Compound & Space group & Case & Method & Remark & Result \\
\hline
interstitially incorporated K in amorphous Y$_{2}$O$_{3}$ & - & total charge +1, sample mean over the set of cells & DFT-r2SCAN & a learned potential made the glass & strain energy of the glass (at the transition state of migration) 0.58 eV \\
Al(CH3CH(CH2)CH3) adsorbed on Al-terminated NiAl(100) & - & - & r2SCAN+rVV10//rev-vdW-DF2 & the same calculation in rev-vdW-DF2 missed its lab check & formation energy (against Al(s), CH4(g) and H2(g)) 1.57 eV \\
NH$_{2}$ on hydroxylated SrO-terminated tetragonal SrTiO$_{3}$(001) with 3.3 μ2-OH (Sr–OH–Sr) and 3.3 lattice OH per nm² & - & molecular adsorbate, areal density 0.83 nm⁻² & RPBE-D3//r2SCAN+rVV10 & not checked against measurements; the real surface's reconstruction is left out; the surface is metastable, as it has a lower form & adsorption energy (negative if bound) -0.70 eV \\
In-Ga-Zn oxide (amorphous, 1:3:2 metal atomic ratio) & - & Zn atom (bonded to 4 O; to 5 O without the defect; 2.35 Å from the defect) at an O vacancy (charge +2; the missing O was bonded to 3 Ga and 1 Zn; nearest metals Ga at 2.1 Å, Ga at 2.3 Å, Ga at 2.3 Å, Zn at 2.4 Å and Ga at 3.0 Å) & LAK on r2SCAN geometries & such values missed their lab check; a learned potential made the glass & quadrupole coupling C_Q of ⁶⁷Zn 19.2 MHz \\
In-Ga-Zn oxide (amorphous, 2:1:2 metal atomic ratio) & - & In atom (neighbours O at 1.99, 2.02, 2.15 and 2.18 Å; nearest metal Zn at 3.09 Å; 1.69 Å from the defect) at an O vacancy (charge +2; the missing O was bonded to 2 In and 1 Zn; nearest metals In at 1.7 Å, In at 2.4 Å, Zn at 2.8 Å, Ga at 3.1 Å and Zn at 3.5 Å) & r2SCAN ΔSCF & not checked against measurements; a learned potential made the glass; without the cell's charged background, about 0.2 eV higher per unit of positive charge & core-level In 3d binding-energy shift (relative to its element's mean in the defect-free film) 0.45 eV \\
elementary step Mo(C$_{6}$H$_{6}$)$_{2}$* → Mo(C$_{6}$H$_{6}$)* + C$_{6}$H$_{6}$* on Mo(110) in the presence of 1.1 preadsorbed C$_{6}$H$_{6}$ per nm² & - & 1.75 nm² surface supercell & rev-vdW-DF2 & this method missed its lab check on clean surfaces' barriers; the barrier may be too high, as the path starts above the reactants' lowest state; a lower path, on which other bonds change too, may exist; the path may rise further; any barrier to entering the layer is left out; only an estimate, as no saddle converged & energy of the transition state relative to the gas-phase reactant -0.18 eV \\
orthorhombic Sb$_{2}$Se$_{3}$ & Pnma & interstitial Ti atom & DD-RSH-CAM & a lower state may be missing; less sure for a partly filled d or f shell; this method missed its lab check & transition level above valence band (+4/+3) 0.36 eV; transition level below conduction band (+4/+3) 1.01 eV; transition level above valence band (+3/+2) 1.01 eV; transition level below conduction band (+3/+2) 0.36 eV \\
reaction Rh(acac)(cod)* + O* → Rh(acac)* + cyclo[CH(O)CH2CH2CHCHCH2CH2CH]* on Rh(111) precovered with 5.1 O per nm² & - & 1.57 nm² cell, acac: acetylacetonate, cod: 1,5-cyclooctadiene & harmonic transition-state theory on rev-vdW-DF2 & this method missed its lab check on clean surfaces' barriers; the barrier may be far too high, as the path may not begin at the reactant's lowest pose; the path may rise further; only an estimate, as no saddle converged; may be too fast, as any rise to the separated fragments isn't counted & log10 of the forward rate constant in s⁻¹ (200 °C, per site at unit coverages) -18.1; log10 of the forward rate constant in s⁻¹ (300 °C, per site at unit coverages) -12.7; log10 of the forward rate constant in s⁻¹ (400 °C, per site at unit coverages) -8.9 \\
Si3Ge (P-4m2) with Bi on 3.12% of the Ge sites (3.8×10²⁰ cm⁻³) & - & ordered alloy, periodic array of neutral dopants, at the undoped r2SCAN lattice, no spin-orbit coupling & HSE06 on r2SCAN geometries & not checked against measurements & Fermi level above the conduction band edge (undoped host with as many electrons in rigid bands) 0.297 eV; density of states at the Fermi level (undoped host with as many electrons in rigid bands) 3e+21 per eV per cm³ \\
oxygen interstitial near the interface between orthorhombic HfO$_{2}$(100) and amorphous SiO$_{2}$ & - & 0.1 Å into the orthorhombic HfO2 from interface 1, bonded to 4 Hf at charge +1, bonded to 3 Hf at charge -2, Fermi level at the VBM of orthorhombic HfO2, against O2 molecules & HISS & one site in one model; its depth differs with its charge; not checked against measurements & formation energy (charge -1) 5.21 eV; formation energy (charge -2) 7.60 eV \\
Si(111) with a monolayer of H (one on each outermost Si atom) & - & etch step (*Si)3Si(OCH3) + H2O(g) → (*Si)2Si(OCH3)(OH) + *SiH (H2O breaking the Si-Si back bond), 1.15 nm² supercell & r2SCAN+rVV10 & its k-points omit Γ, so the gap may be too wide & calculated gap of the thin slab with its surface states (before the step) 1.42 eV; calculated gap of the thin slab with its surface states (at the transition state) 1.24 eV; calculated gap of the thin slab with its surface states (with the products adsorbed) 1.49 eV \\
ordered Hf$_{0.5}$Zr$_{0.5}$O$_{2}$ & Pc & Al–Ta complex ($\mathrm{Al_{Hf}}$–$\mathrm{Ta_{Hf}}$), alloy with ordered site occupancies, energetically preferred defect structure taken separately for each charge & DD-r2SCAN & not checked against measurements & lowest principal value of the elastic dipole (positive if it expands the crystal) (charge 0) -14.4 eV; middle principal value of the elastic dipole (positive if it expands the crystal) (charge 0) -11.8 eV; highest principal value of the elastic dipole (positive if it expands the crystal) (charge 0) -1.5 eV \\
short-circuited TiN(111)/Hf$_{0.5}$Zr$_{0.5}$O$_{2}$(001)/TiN(111) capacitor with N-terminated electrodes and monoclinic P21/c Hf$_{0.5}$Zr$_{0.5}$O$_{2}$ & - & 8 cation planes thick, ordered alloy, clamped to the polar phase's lattice, twofold axis a along the polar phase's long axis, rock-salt TiN strained to fit the film, abrupt single-domain model & r2SCAN+rVV10 & not checked against measurements; an electrode reconstructed & out-of-plane electric field in the film (magnitude) 0.6 MV/cm \\
monoclinic ZrO$_{2}$ & - & Mg–N complex ($\mathrm{Mg_{Zr}}$–$\mathrm{N_{O}}$), charge +2, spin 1/2, on the O site with 3 Zr at a mean 2.09 Å, about C1 symmetry, nucleus: Zr with 7 O at 2.04 to 2.47 Å, 3.54 Å from the atom with the most spin & DFT-HSE06 & the isotropic part is numerically unsure by about 3 MHz; the isotropic part lacks core polarization & principal ⁹¹Zr hyperfine value (smallest in size) -3.52 MHz; principal ⁹¹Zr hyperfine value (middle in size) -3.56 MHz; principal ⁹¹Zr hyperfine value (largest in size) -6.42 MHz \\
interstitial H near the interface of amorphous Al2O3 on amorphous SiO2 & - & 3.6 Å into the amorphous SiO2 from interface 1, bonded to 1 O at charge +1, bonded to 1 Si at charge -1 & DFT-HSE06 & one site in one model; shallow levels aren't counted; its depth differs with its charge & stable charge with the Fermi level at the VBM of amorphous Al2O3 1 e; stable charge with the Fermi level at the CBM of amorphous Al2O3 -1 e \\
InGaZnO$_{4}$:Ta (R3m) at a doping concentration of 4.9×10²⁰ cm⁻³ (4% of Ga replaced) & - & host crystal with unmixed Ga and Zn layers at its undoped r2SCAN lattice constants, regularly spaced neutral dopants, without spin-orbit effects & TASK on r2SCAN geometries & not checked against measurements & band velocity relative to the undoped band's (corrected for the array's band folding, at the Fermi surface) 1; spectral weight kept by the unfolded band (at the Fermi surface) 98 %; share of the band on Ta (at the Fermi surface) 0.6 %; share of the band on the replaced atom before doping (at the Fermi surface) 0.7 % \\
heavily doped InP (F-43m) with 3.12% substitution of P by As ([As] = 6.1×10²⁰ cm⁻³) & - & periodic dopant array, charge state q = 0, cell fixed to the undoped r2SCAN+rVV10 lattice, no SOC & TASK on r2SCAN geometries & not checked against measurements & dopant scattering potential for electrons (rms matrix element times cell volume, between states 0.93 Å⁻¹ apart and 0.90 eV from the band edge) 13 eV Å³ \\
hydroxylated wurtzite ZnO(0001) (5.6 bridging OH/nm²) & - & Zn atom (in C2H5OZn; bonded to O, and to 2 O of the surface) of the adsorbed product of the step O-ZnEt* + H2O2 → O-Zn(OEt)* + H2O (earlier: ZnEt2 binds at O-H and loses Et as C2H6), coverage = 0.92/nm2 & r2SCAN ΔSCF on r2SCAN+rVV10 geometries & its lab check passed, but had no case like this; the slab has an unscreened polarization field; the slab's own field lowers the top's lines by roughly 0.2 eV against the substrate's; its calibration, in a metal, may not carry over; the product may have lower forms & core-level Zn 2p3/2 binding energy (from the vacuum level of the adsorbate-free surface, calibrated to one measured line) 1024.49 eV \\
gas-phase dissociative ionization e⁻ + Y(NH2)(OEt)2 → Y(NH2)(OEt) + OEt⁺ (rearranged) + 2 e⁻ & - & - & r2SCAN-D4//ωB97X-D3(BJ) & not checked against measurements & thermochemical threshold energy at 0 K 11.00 eV \\
aqueous species Ce(C$_{6}$H$_{8}$N$_{3}$O$_{2}$)(H$_{2}$O)$_{7}$²⁺ & - & tricapped trigonal prismatic, doublet, ligand bound by 1 amine N and 1 carboxyl O, protonated at ring N; ligand, in any protonation state: L-histidinate & ωB97M-V/SMD//B3LYP-D4 with 12 explicit outer waters & - & total intrinsic atomic orbital charge on the outer waters 0.34 e \\
GaAs & - & interstitial W atom, charge +1, spin 1/2, about C3v symmetry, nucleus: Ga with 4 As at 2.37 to 2.48 Å and 1 W at 2.74 Å, 2.74 Å from the atom with the most spin & DFT-HSE06 & the isotropic part lacks core polarization & principal ⁶⁹Ga hyperfine value (smallest in size) -117 MHz; principal ⁶⁹Ga hyperfine value (middle in size) -124 MHz; principal ⁶⁹Ga hyperfine value (largest in size) -124 MHz \\
rock salt Al0.67Sc0.33N with Ca on 4.17% of the cation sites and Hf on 4.17% of the cation sites & - & stress-free, one quasi-random Al28Sc16Hf2Ca2N48 cell & r2SCAN+rVV10 & - & effective coordination number of Hf 5.9; mean bond length of Hf 2.158 Å; effective coordination number of N 5.7; mean bond length of N 2.119 Å \\
clean (111) surface of aluminum & - & F atom (bonded to W; F-W 1.84 Å; one of 2 alike) of intact adsorbed WF6, coverage = 0.91/nm2 & PBEsol ΔSCF on r2SCAN+rVV10 geometries & not checked against measurements; partly dissociated, with a bond stretched by over 18%; at best metastable, as a reacted form is lower & core-level F 1s binding-energy shift (relative to F bonded to W in gaseous WF6, after adding the adsorbate-free surface's work function) -4.55 eV \\
Ru(0001), with a full layer of H in fcc hollows & - & C atom (in a molecule with no bond to the surface; bonded to 3 H and O; 7.3 Å above the adsorbate-free surface's top heavy atom) of intact adsorbed Hf(OMe)4, coverage 0.99 per nm² & RPBE ΔSCF on r2SCAN+rVV10 geometries & not checked against measurements; the hole is probably overscreened in this small cell; a charge-transfer final state, so the main line may lie higher & core-level C 1s binding-energy shift (relative to C bonded to 3 H and O in gaseous Hf(OMe)4, after adding the adsorbate-free surface's work function) 0.27 eV \\